extra Al atom on the surface of free-standing puckered monolayer SnSe | HSE06 (remark: not checked against measurements) | uncharged-defect formation energy (μ_Al from bulk fcc Al): 1.82 eV
bare Si(100)-p(2×2) with buckled dimers, reaction ZrCp(NMe2)3 → Zr(C5H5)(NMe2)2* + NMe2* (dissociative adsorption), in-plane supercell area of 1.18 nm² | r2SCAN+rVV10 (remark: crowded by its periodic images) | TS bond length of the new Zr-Si bond: 2.81 Å | TS bond length of the new N-Si bond: 1.81 Å | saddle-point distance R(Zr···N) of the bond broken in the reaction: 3.14 Å
the aqueous cleavage of the Si-Ge bond of Si(OH)2-Ge on an edge of a ten-atom cage cut from silicon and capped with H, as on a (100) face, with Si elsewhere (a cluster model of SiGe) by water, 3 further explicit waters, in pure water, associative path | r2SCAN-D4/SMD//B3LYP-D4 (remark: this method missed its lab check) | Gibbs energy ΔG of the post-reactive complex relative to the reactants at infinite separation (25 °C): -52.1 kJ/mol
amorphous Ga-Zn mixed oxide with a molar Ga-to-Zn ratio of 2:1, O atom (bonded to 2 Ga and 1 Zn; 3.97 Å from the defect) at interstitial H (charge +1; as a hydroxyl; nearest metals Ga at 2.3 Å, Ga at 2.4 Å, Ga at 2.6 Å, Ga at 3.3 Å and Ga at 3.3 Å) | HSE06 on r2SCAN geometries (remark: such values missed their lab check; a learned potential made the glass) | ¹⁷O quadrupole coupling constant (C_Q): 4.97 MHz
unmodified copper (110), ordered monolayer of the thiol C8H18S (R-SH → RS* + ½ H2, R = octyl), 3.72 molecules/nm², 1 per cell | rev-vdW-DF2 (remark: this kind of calculation missed its lab check; without the metal adatoms that real thiolates bind; such tilts were far too large) | angle between the chain axis and the surface normal: 50 deg
gaseous CoCp(NH3), name: ammine(cyclopentadienyl)cobalt | CCSD(T)//ωB97X-D3(BJ) (remark: not checked against measurements; a structure keeps a stray imaginary mode; the ion is at best metastable) | vertical detachment energy of the anion (weakly bound fragments): 1.28 eV
HfO2/Ge(001) interface with a nearby oxygen vacancy, 2.4 Å into the amorphous HfO2 from interface 1, the upper (001) face of Ge against HfO2, total charge +1, reaction: H in the O vacancy → the vacancy + H on a nearby anion | HSE06 (remark: one path at one site in one model; more than one step, with one saddle converged; not checked against measurements) | energy barrier from the initial state to the transition state: 2.31 eV
reaction Ru(C6H6)(chd)(g) + 3 [AlH(CH3)2]2(g) → RuAl6(s) + 2 C6H6(g) + H2(g) + 6 CH3(g) + 6 CH4(g), chd: 1,3-cyclohexadiene | RPBE//rev-vdW-DF2 (remark: this method missed its lab check, putting depositions too far uphill) | electronic energy of reaction: 3.86 eV | ΔG_rxn (200 °C, each gas at 1 bar): -3.04 eV | ΔG_rxn (300 °C, each gas at 1 bar): -4.37 eV | ΔG_rxn (400 °C, each gas at 1 bar): -5.69 eV
W segregant at the N-terminated Ir(111)/WC-type TaN(0001) coincidence interface, interfacial solute density of one atom per 1.02 nm², 16:13 surface cells in coincidence at 13.9°, TaN side strained by 2.7% and 2.7% | RPBE (remark: the same calculation in r2SCAN missed its lab check; an idealized interface, with no sites tried inside the TaN; the fracture surfaces are metastable) | Rice-Wang embrittlement energy per solute atom, signed negative for embrittlers and positive for cohesion enhancers, solute ending up on the Ir fracture surface: -0.09 eV
gas-phase dissociative ionization e⁻ + SbCl2(OSiMe3) → SbCl(OSiMe3) + Cl⁺ + 2 e⁻ | PBE0-D3(BJ)//ωB97X-D3(BJ) (remark: not checked against measurements) | thermodynamic threshold (T = 0 K): 16.50 eV
amorphous Ga-Zn mixed oxide with a molar Ga-to-Zn ratio of 1:1, O atom (of a hydroxyl; neighbours Ga at 1.95 Å (which has 3 O), Zn at 2.05 Å (4 O); H at 0.970 Å; 0.97 Å from the defect) at interstitial H (charge -1; as a hydroxyl; nearest metals Ga at 2.5 Å, Zn at 2.6 Å, Zn at 2.7 Å, Ga at 2.7 Å and Ga at 3.6 Å) | r²SCAN (remark: such values missed their lab check; a learned potential made the glass; metals trap two of the electrons; includes a lasting rearrangement of the glass) | ¹⁷O quadrupole coupling constant (C_Q): -7.11 MHz | electric field gradient asymmetry parameter: 0.73
initially adsorbate-free Al(111) slab with O added at an areal density of 7.3 nm⁻², recoil ejection of Al from the surface, θ = 0° kick along the outward normal to Al, 7.078 eV, anchored by 8 Al-Al and 2 Al-O bonds, 0.70 Å below the highest atom, 0.83 nm² cell, 0 K, single trajectory | r2SCAN molecular dynamics | normal kinetic energy of the Al atom at 64.46 fs: 1.67 eV | normal kinetic energy of the Al atom at 81.3 fs: 0.98 eV | normal kinetic energy of the Al atom at 102.3 fs: 0.64 eV | normal kinetic energy of the Al atom at 126.3 fs: 0.47 eV